Simulation summary

| Compound | Symmetry | Case | Theory | Reaction energy for replacement of a hole by a proton [eV] |
|---|---|---|---|---|
| Sr3SiO5 | P4/ncc | - | derived from the study of a defect (r²SCAN, against HSE06's band edges), and from the study of self-trapping (r²SCAN, with the carrier's self-interaction removed) | -1.01 |
| monocalcium aluminate | P2₁/m | point defect Hᵢ | derived from the study of a defect (r²SCAN, against HSE06's band edges), and from the study of self-trapping (r²SCAN, with the carrier's self-interaction removed) | -0.83 |